Computed values

r2SCAN predicts that an O atom (bonded to 4 Ga; to 3 Ga without the defect; 2.89 Å from the defect) at an O vacancy holding one H (charge -1; as H on metal; the missing O was bonded to 1 In and 2 Ga; nearest metals Ga at 1.7 Å, In at 1.9 Å, Ga at 2.1 Å, Ga at 3.1 Å and Ga at 3.6 Å) in indium gallium oxide (amorphous, 1 In per 5 Ga) (remark: not checked against measurements; a learned potential made the glass; metals trap two of the electrons, and in HSE06 such forms are almost never as stable as charge +1; without the cell's charged background, about 0.2 eV higher per unit of positive charge; with the core hole its sign may differ) has an initial-state O 1s binding-energy shift (relative to its element's mean in the defect-free film) of 0.67 eV and an initial-state O 1s binding-energy shift (relative to the same atom without the defect) of 0.67 eV.
r2SCAN predicts that an O atom (bonded to 2 Ga and 1 Zn; 2.83 Å from the defect) at interstitial H (charge +1; as a hydroxyl; nearest metals Zn at 2.4 Å, Zn at 2.6 Å, Ga at 2.6 Å, In at 2.8 Å and Ga at 2.8 Å) in In-Ga-Zn oxide (amorphous, 1:1:2 metal atomic ratio) (remark: not checked against measurements; a learned potential made the glass; without the cell's charged background, about 0.2 eV higher per unit of positive charge; with the core hole its sign may differ) has an initial-state O 1s binding-energy shift (relative to its element's mean in the defect-free film) of 0.48 eV and an initial-state O 1s binding-energy shift (relative to the same atom without the defect) of 0.15 eV.
r2SCAN predicts that an O atom (bonded to 3 In and 1 Zn; 3.19 Å from the defect) at interstitial H (charge -1; as a hydroxyl; nearest metals Zn at 2.1 Å, Zn at 2.4 Å, In at 2.7 Å, In at 2.8 Å and In at 2.9 Å) in indium zinc oxide (amorphous, 2 In per 1 Zn) (remark: not checked against measurements; a learned potential made the glass; it may ionize in a larger cell; metals trap two of the electrons, and in HSE06 such forms are almost never as stable as charge +1; without the cell's charged background, about 0.2 eV higher per unit of positive charge; with the core hole its sign may differ) has an initial-state O 1s binding-energy shift (relative to its element's mean in the defect-free film) of -0.05 eV and an initial-state O 1s binding-energy shift (relative to the same atom without the defect) of 0.05 eV.
r2SCAN gives an O atom (bonded to 1 In and 3 Zn; 3.55 Å from the defect) at an O vacancy (charge 0; the missing O was bonded to 2 In and 1 Zn; nearest metals Zn at 1.2 Å, In at 1.9 Å, In at 2.1 Å, Zn at 3.2 Å and Zn at 3.4 Å) in indium zinc oxide (amorphous, 1 In per 3 Zn) (remark: not checked against measurements; a learned potential made the glass; with the core hole its sign may differ) an initial-state O 1s binding-energy shift (relative to its element's mean in the defect-free film) of -0.04 eV and an initial-state O 1s binding-energy shift (relative to the same atom without the defect) of -0.01 eV.